Calculated properties

Within r2SCAN meta-GGA, Re on the C site (Re_C) in 4H-SiC (space group #186) (Wyckoff 2a site, 4-fold coordinated by Si, mean neighbour distance 1.89 Å) is found to have a nearest-neighbor Re-C distance (charge state +3) of 2.25 Å, a Δr(Re) from the lattice site, q = +3 of 0.96 Å, a nearest-neighbor Re-Si distance (charge state +2) of 2.24 Å, a Δr(Re) from the lattice site, q = +2 of 0.93 Å, a nearest-neighbor Re-Si distance (charge state +1) of 2.21 Å and a Δr(Re) from the lattice site, q = +1 of 0.93 Å.